Computed values

compound  space group  case  method  remark  result
a Si dangling bond (backed by three Si) with added OH near the interface of Al2O3 on Si(001)  -  0.6 Å into the Si from interface 2, the lower (001) face of Si against Al2O3  HSE06  one site in one model; its depth differs with its charge  total spin moment in charge state 0 0.00 μ_B
AlF3 (aluminium fluoride)  -  F recoil, α-AlF3, 2 Al neighbours, 176-atom supercell at 0 K, PKA direction ≈3° from [10-10], 49° from the closest bond direction, impact parameter 0.3 Å with the F atom 5.0 Å ahead, single trajectory at E_PKA = 29.7 eV  r2SCAN molecular dynamics  -  time of maximum potential energy 62.1 fs; distance of the primary knock-on atom (PKA) from its initial position when the potential energy is highest 3.22 Å; Al–Al distance of closest approach in the simulation cell 3.06 Å; shortest Al-F interatomic distance in the supercell during the trajectory 1.36 Å; F–F distance of closest approach in the simulation cell 1.33 Å
uncovered amorphous Al2O3 surface  -  one impact of a neutral 35 eV Ar atom, normal incidence (polar angle 0°), impact parameter 0.1 Å to the highest atom (O), 0.10 Å to top O and 1.49 Å to Al 0.5 Å below the top, slab temperature 0 K, at the force maximum on the projectile  r2SCAN molecular dynamics  the total energy wasn't well conserved; one trajectory, not a mean; a learned potential made the glass  projectile kinetic energy 15.10 eV
S-for-Si substitution at the Si-terminated NiSi2(111)/Ta-terminated TaN(0001) (WC-type) CSL interface  -  1 solute per 0.88 nm², 7:12 surface unit cell match, twist angle 10.9°, TaN strain -1% and -1%  r²SCAN  not checked against measurements; an idealized interface, with no sites tried inside the TaN  energy change on moving the solute from a substitutional site in bulk NiSi2 to the most stable segregation site -1.37 eV
initially bare HfN(100), after adsorbing 14.7 F per nm²  -  reaction F(g) → F(surface), 0.81 nm² cell  RPBE//r2SCAN+rVV10  not checked against measurements; a rebuilt layer, which a real surface needn't reach; r2SCAN+rVV10's magnetism here may be an artefact  mean energy change of the reaction on going from zero to this coverage -5.37 eV
Hf0.5Zr0.5O2 (orthorhombic, (100) orientation) on SiO2 (amorphous)  -  O atom (bonded to 1 H at 0.96 Å, 1 Si at 1.80 Å and 1 Zr at 2.25 Å; bonded to the added H; 0.8 Å into the amorphous SiO2 from the interface) at interstitial H (charge +1; 1.0 Å into the amorphous SiO2 from the interface) in a stack  PBEsol ΔSCF on HSE06 geometries  atoms' shifts narrowly missed their lab check; one small model of the interface; the alloy is an ordered stand-in; includes this model's interface dipole  O 1s BE shift with respect to the mean line of pristine o-Hf0.5Zr0.5O2 1.64 eV; initial-state part of the O 1s shift relative to the mean line inside the orthorhombic Hf0.5Zr0.5O2 without the defect 0.41 eV; final-state relaxation contribution to the O 1s binding energy shift relative to the average for atoms inside pristine orthorhombic Hf0.5Zr0.5O2 1.23 eV
reaction Ni(CH2CHCH2)(Cp)* + H* → Ni(CH2CHCH2)* + CpH* on Ni/Si-terminated NiSi(010) (axes b < a < c)  -  -  r2SCAN+rVV10//rev-vdW-DF2  this method puts whole depositions too far uphill  ΔEr (each adsorbed species calculated separately) -1.93 eV
RuAl (ruthenium aluminide)  Pm-3m  substitutional antimony on the ruthenium site  PBEsol on r2SCAN geometries  not checked against measurements; may not be converged with the cell's size  Sb impurity formation energy, referenced to bulk Sb and bulk Ru 1.50 eV
clean Ir(111)  -  C atom (bonded to O and Co, and to Ir of the surface; one of 4 alike) of intact adsorbed dicobalt hexacarbonyl tert-butylacetylene, areal coverage of 0.63 per square nanometer  r2SCAN ΔSCF on r2SCAN+rVV10 geometries  not checked against measurements; partly dissociated, with a bond stretched by over 18%; at best metastable, as a reacted form is lower  core-level C 1s binding-energy shift (relative to C bonded to O and Co in gaseous CCTBA, a mean over 6 such atoms, after adding the adsorbate-free surface's work function) -2.04 eV; initial-state part of the C 1s shift (relative to C bonded to O and Co in gaseous CCTBA, a mean over 6 such atoms, after adding the adsorbate-free surface's work function) 0.60 eV; final-state (screening) part of the C 1s shift (relative to C bonded to O and Co in gaseous CCTBA, a mean over 6 such atoms, after adding the adsorbate-free surface's work function) -2.64 eV
reaction Co(tmeda)Cl2* → CoCl2* + tmeda* on Co/Si-terminated CoSi2(110)  -  tmeda: tetramethylethylenediamine  RPBE//rev-vdW-DF2  this method puts whole depositions too far uphill  ΔEr (each adsorbed species calculated separately) -0.67 eV
SiMe2(NMe2)2 adsorbed on fluorinated bixbyite In2O3(111), with 3.4 bridging F per nm²  -  adsorbed without dissociation, 0.56/nm²  r2SCAN+rVV10  not checked against measurements; a bond of the surface opens  E_ads (negative for stable adsorption) -1.53 eV
low quartz (silica)  -  substitutional carbon on the silicon site neighboring substitutional zirconium on the silicon site, charge -1, spin 1/2, about C1 symmetry, nucleus: Zr with 5 O at 1.94 to 2.13 Å, part of the defect, 3.04 Å from the atom with the most spin  PBEsol on HSE06 geometries  a lower, rearranged state exists; the isotropic part is numerically unsure by about 3 MHz; the isotropic part lacks core polarization  ⁹¹Zr Fermi contact term A_iso -29.0 MHz
HfO2 (polar orthorhombic, No. 29) doped with Ba and W on 6.25% and 6.25% of the cation sites respectively  -  fully relaxed, single Hf28Ba2W2O64 SQS  r2SCAN+rVV10  -  mean strain-clamped static permittivity, electronic plus ionic 25.8; εaa(0) at fixed strain, a being the long axis 22.0; strain-clamped static dielectric constant εbb 29.3; ε33^S (static, polar axis c) 26.1
NiSi2 (nickel disilicide)  Fm-3m  P on Si's site near Si on Ni's site  RPBE + defect scattering theory  not checked against measurements; the real crystal may never be dilute in its defects  Δρ0/c in the dilute limit 19.5 μΩ cm per at.%
the sublimation Mn2(C4H14NSi2)4(s) → Mn2(C4H14NSi2)4(g) (C4H14NSi2 has SMILES C[SiH](C)[N-][SiH](C)C)  -  molecular crystal, space group P-1, 1 formula unit per primitive cell  PBE0-D4//rev-vdW-DF2  the same calculation in rev-vdW-DF2 missed its lab check on differences between like compounds; the crystal's bond lengths may be wrong, to judge by measurements  enthalpy change on sublimation at 298 K 148.8 kJ mol⁻¹
a-In–Ga–Zn–O with cation ratio In:Ga:Zn = 1:1:2  -  O atom (bonded to 2 In and 1 Ga; 3.96 Å from the defect) at interstitial H (charge -1; as a hydroxyl; nearest metals Ga at 2.3 Å, Zn at 2.5 Å, Ga at 2.5 Å, Ga at 2.8 Å and Zn at 3.0 Å)  r²SCAN  such values missed their lab check; a learned potential made the glass; metals trap two of the electrons, and in HSE06 such forms are almost never as stable as charge +1; includes a lasting rearrangement of the glass  ¹⁷O quadrupolar coupling constant C_Q 4.19 MHz; EFG asymmetry parameter η 0.38
P21/c HfO2 with 6.25% of the cations replaced by Ba and 12.5% by Ta  -  fully relaxed, single Hf26Ta4Ba2O64 SQS  PBEsol  not checked against measurements  direction-averaged optical permittivity 5.08
TS2 for Si–N bond cleavage in Si(NH2)2(OH)–N(SiH3)2 (silicon nitride cluster model) by H2PO4⁻ in water  -  3 further explicit waters, etchant at 1 mol/L, associative path; at this point: H transfer  ωB97M-V/SMD//B3LYP-D4  -  Wiberg bond index (WBI) for the Si-N bond to the departing group 0.66; q_IAO(central Si) 1.75 e; IAO charge on the leaving N -1.34 e
V_O with added N near the a-Al2O3/a-InGa3Zn2O8 interface  -  1.1 Å from interface 1 on the amorphous InGa3Zn2O8 side  TASK  one site in one model; the glass itself may hold the carrier; includes a wider rearrangement of the stack; an unsure charge correction; its depth differs with its charge; the same calculation in HSE06 missed its lab check  Fermi level above the amorphous InGa3Zn2O8 VBM at which charge states +4 and +3 have equal formation energy 0.70 eV
zinc blende gallium phosphide  F-43m  substitutional silicon on the gallium site neighboring substitutional tellurium on the phosphorus site, charge +1, spin 1/2, about C3v symmetry, nucleus: P with 4 Ga at 2.36 Å, 5.52 Å from the atom with the most spin, mean of 3 alike  PBEsol on HSE06 geometries  this charge is never the stable one  spin density integrated over the atom's Voronoi cell 0.011 electrons
amorphous indium zinc oxide with an atomic In:Zn ratio of 2:1  -  O atom (bonded to 3 In and 1 Zn at 2.13 to 2.30 Å), non-defective cell, melt-quench realization 3  r²SCAN  such values missed their lab check; a learned potential made the glass  ¹⁷O quadrupolar coupling constant C_Q 2.62 MHz; EFG asymmetry parameter η 0.56
NiAl  Pm-3m  Sb on Al's site, rich limits set by the pure elements or spontaneous vacancies, ignoring other compounds  PBEsol on r2SCAN geometries  not checked against measurements  dissolution energy of Sb from bulk Sb (Ni-rich) 0.54 eV; dissolution energy of Sb from bulk Sb (Al-rich) 1.66 eV
gas-phase proton-transfer reaction Ta(NH2)2Cl3 + NH3 → Ta(NH2)3Cl2 + HCl  -  -  r2SCAN-D4//ωB97X-D3(BJ)  the same calculation in ωB97M-V missed its lab check on activation energies; the saddle lies below the separated products  singlet TS enthalpy relative to isolated reactants (T = 298 K) 24.2 kJ mol⁻¹
InAlP2  P-4m2  substitutional nickel on the aluminum site  r²SCAN  -  Bader charge on Ni for defect charge state q = 0 0.47 e; Bader charge on Ni for defect charge state q = -1 0.50 e; Bader charge on Ni for defect charge state q = -2 0.29 e